First-principles data

SiH3N(CH3)2 on W(110) by rev-vdW-DF2 -> zero-point energy change on adsorption 0.01 eV, net Bader charge on the adsorbate -0.60 e, work function change on adsorption (one adsorbate per 1.14 nm²) -0.70 eV, highest harmonic wavenumber of the adsorbate 2999 cm-1
Al(Me-amd)I2/Al3Sc(111) (Al/Sc termination), Me-amd: N,N'-dimethylacetamidinate by rev-vdW-DF2 (remark: an adsorbate has partly split; some starts fell apart, so it may be short-lived) -> zero-point energy change on adsorption 0 eV, net Bader charge on the adsorbate -0.80 e, work function change on adsorption (one adsorbate per 1.16 nm²) -0.35 eV, highest harmonic wavenumber of the adsorbate 3047 cm-1
Ru(CH2CHCHCH2)(PhEt) adsorbed on Ru(10-15), PhEt: ethylbenzene by rev-vdW-DF2 -> zero-point energy change on adsorption -0.17 eV, net Bader charge on the adsorbate -0.54 e, work function change on adsorption (one adsorbate per 1.69 nm²) -0.80 eV, highest harmonic wavenumber of the adsorbate 3092 cm-1
TaCl3/ε-TaN(10-11) (N-terminated surface) by rev-vdW-DF2 -> zero-point energy change on adsorption 0.03 eV, net Bader charge on the adsorbate -0.34 e, work function change on adsorption (one adsorbate per 1.12 nm²) 0.09 eV, highest harmonic wavenumber of the adsorbate 348 cm-1
Zn(C2H5)(acac) on Rh(111), acac: acetylacetonate by rev-vdW-DF2 -> zero-point energy change on adsorption -0.07 eV, net Bader charge on the adsorbate -0.06 e, work function change on adsorption (one adsorbate per 1.57 nm²) -0.81 eV, highest harmonic wavenumber of the adsorbate 3029 cm-1
H2O on the Si-terminated PtSi(011) surface (axes b < a < c) by rev-vdW-DF2 -> zero-point energy change on adsorption 0.08 eV, net Bader charge on the adsorbate -0.03 e, work function change on adsorption (one adsorbate per 1.58 nm²) -0.43 eV, highest harmonic wavenumber of the adsorbate 3486 cm-1
ZnCl2 on Ir(111) by rev-vdW-DF2 -> zero-point energy change on adsorption 0.01 eV, net Bader charge on the adsorbate -0.05 e, work function change on adsorption (one adsorbate per 1.03 nm²) -0.25 eV, highest harmonic wavenumber of the adsorbate 295 cm-1
SiCl3CH3 adsorbed on CoSi(100) exposing both Co and Si atoms by rev-vdW-DF2 (remark: an adsorbed state has a lower form, perhaps behind a barrier) -> zero-point energy change on adsorption 0.02 eV, net Bader charge on the adsorbate -0.01 e, work function change on adsorption (one adsorbate per 1.17 nm²) -0.37 eV, highest harmonic wavenumber of the adsorbate 3031 cm-1
CpH adsorbed on Mo(111) by rev-vdW-DF2 -> zero-point energy change on adsorption -0.04 eV, net Bader charge on the adsorbate -0.87 e, work function change on adsorption (one adsorbate per 1.2 nm²) -0.38 eV, highest harmonic wavenumber of the adsorbate 3096 cm-1
RhF6 adsorbed on Al/Rh-terminated RhAl(110) by rev-vdW-DF2 (remark: some starts fell apart, so it may be short-lived) -> zero-point energy change on adsorption -0.04 eV, net Bader charge on the adsorbate -2.17 e, work function change on adsorption (one adsorbate per 1.01 nm²) 2.17 eV, highest harmonic wavenumber of the adsorbate 622 cm-1
AlH3 adsorbed on CoAl(110) exposing both Al and Co atoms by rev-vdW-DF2 -> zero-point energy change on adsorption 0.05 eV, net Bader charge on the adsorbate 0.41 e, work function change on adsorption (one adsorbate per 0.91 nm²) -0.10 eV, highest harmonic wavenumber of the adsorbate 1907 cm-1
CH3C(CH3)NH adsorbed on N/Ti-terminated TiN(100) by rev-vdW-DF2 -> zero-point energy change on adsorption 0.04 eV, net Bader charge on the adsorbate -0.07 e, work function change on adsorption (one adsorbate per 1.07 nm²) -0.83 eV, highest harmonic wavenumber of the adsorbate 3322 cm-1
CH3CH2CH3 adsorbed on Ni/Si-terminated NiSi(111) by rev-vdW-DF2 -> zero-point energy change on adsorption 0 eV, net Bader charge on the adsorbate -0.04 e, work function change on adsorption (one adsorbate per 1.16 nm²) -0.14 eV, highest harmonic wavenumber of the adsorbate 2999 cm-1
SiI3N(C(CH3)(NCH3))(CH3) adsorbed on the Ni termination of δ-Ni2Si(100) (unit cell with b < a < c) by rev-vdW-DF2 (remark: a lower, chelated state may have been missed; some starts fell apart, so it may be short-lived) -> zero-point energy change on adsorption 0.02 eV, net Bader charge on the adsorbate 0.07 e, work function change on adsorption (one adsorbate per 1.57 nm²) -0.99 eV, highest harmonic wavenumber of the adsorbate 3047 cm-1
CH3C(CH2)CH3 adsorbed on Al-terminated γ-TiAl(110) by rev-vdW-DF2 -> zero-point energy change on adsorption 0.01 eV, net Bader charge on the adsorbate -0.07 e, work function change on adsorption (one adsorbate per 1.37 nm²) -0.45 eV, highest harmonic wavenumber of the adsorbate 3120 cm-1
SiCl2I2 adsorbed on the (131) surface of C54-phase TiSi2 with mixed Si/Ti termination (lattice parameters a < b < c) by rev-vdW-DF2 (remark: an adsorbate has partly split; some starts fell apart, so it may be short-lived) -> zero-point energy change on adsorption -0.02 eV, net Bader charge on the adsorbate -1.02 e, work function change on adsorption (one adsorbate per 1.11 nm²) 0.47 eV, highest harmonic wavenumber of the adsorbate 448 cm-1